We ran HSE06 on a 2D sheet of ordered WSe$_{1.5}$S$_{0.5}$ (+1% in-plane biaxial strain) and found that its calculated smallest direct gap is 2.128 eV.
We ran PBE on BFO (No. 161) ((0001) in-plane biaxial strain of -1%) (remark: not the ground state) and found that its net magnetic moment is 0.80 μB per atom. As measured, BiFeO3 (perovskite) has a saturation moment per atom of 0.01 μB (in a saturating field, 5 K, weak ferromagnetism of canted antiferromagnet, epitaxial film, SQUID magnetometry).